| Crystal | Case | Method | Remark | Result |
|---|---|---|---|---|
| B on Ti's site in amorphous TiSi | mean over sites | RPBE on r²SCAN geometries | not checked against measurements; a learned potential made the glass; some hops differ from the host atom's; only 2 sites gave a value; sites were chosen for an easy hop of the host's atom | binding energy to a neighbouring Ti vacancy (positive if they attract) 0.40 eV; activation energy of the vacancy hop relative to Ti's own (barrier difference less binding) -0.17 eV |
| In at an Ti site in a-TiB2 | mean value over the sites sampled | PBEsol on r²SCAN geometries | not checked against measurements; a learned potential made the glass; some hops differ from the host atom's; sites were chosen for an easy hop of the host's atom | binding energy to a neighbouring Ti vacancy (positive if they attract) 0.35 eV; activation energy of the vacancy hop relative to Ti's own (barrier difference less binding) -1.24 eV |
| Sb at an Ti site in a-Ti38B25N37 | mean value over the sites sampled | PBEsol on r²SCAN geometries | not checked against measurements; a learned potential made the glass; some hops differ from the host atom's; sites were chosen for an easy hop of the host's atom | binding energy to a neighbouring Ti vacancy (positive if they attract) 0.58 eV; activation energy of the vacancy hop relative to Ti's own (barrier difference less binding) -1.08 eV |
| P on Ti's site in amorphous Ti47N33O20 | mean over sites | RPBE on r²SCAN geometries | not checked against measurements; a learned potential made the glass; only 1 site gave a value; sites were chosen for an easy hop of the host's atom | binding energy to a neighbouring Ti vacancy (positive if they attract) -0.19 eV; activation energy of the vacancy hop relative to Ti's own (barrier difference less binding) 0.58 eV |
| Re at an Ti site in a-Ti38B25N37 | mean value over the sites sampled | PBEsol on r²SCAN geometries | not checked against measurements; a learned potential made the glass; sites were chosen for an easy hop of the host's atom | binding energy to a neighbouring Ti vacancy (positive if they attract) -0.14 eV |
| Zn on Ti's site in amorphous Ti42C17N41 | mean over sites | PBEsol on r²SCAN geometries | not checked against measurements; a learned potential made the glass; some hops differ from the host atom's; sites were chosen for an easy hop of the host's atom | binding energy to a neighbouring Ti vacancy (positive if they attract) 0.19 eV |
| Au at an Ti site in a-TiN | mean value over the sites sampled | RPBE on r²SCAN geometries | not checked against measurements; a learned potential made the glass; some hops differ from the host atom's; some hops don't start from their lowest state; only 2 sites gave a value; sites were chosen for an easy hop of the host's atom | binding energy to a neighbouring Ti vacancy (positive if they attract) -0.08 eV |
| Sn at an Ti site in a-Ti38B25N37 | mean value over the sites sampled | PBEsol on r²SCAN geometries | not checked against measurements; a learned potential made the glass; some hops don't start from their lowest state; some hops differ from the host atom's; sites were chosen for an easy hop of the host's atom | binding energy to a neighbouring Ti vacancy (positive if they attract) 0.21 eV; activation energy of the vacancy hop relative to Ti's own (barrier difference less binding) -1.27 eV |
| Be on Ti's site in amorphous TiB2 | mean over sites | DFT (r2SCAN) | not checked against measurements; a learned potential made the glass; some hops differ from the host atom's; sites were chosen for an easy hop of the host's atom | binding energy to a neighbouring Ti vacancy (positive if they attract) 0.02 eV |
| Li at an Ti site in a-Ti38B25N37 | mean value over the sites sampled | RPBE on r²SCAN geometries | not checked against measurements; a learned potential made the glass; some hops don't start from their lowest state; only 2 sites gave a value; sites were chosen for an easy hop of the host's atom | binding energy to a neighbouring Ti vacancy (positive if they attract) 0.04 eV; barrier to hop into a neighbouring Ti vacancy 0.12 eV; activation energy of the vacancy hop relative to Ti's own (barrier difference less binding) -1.19 eV |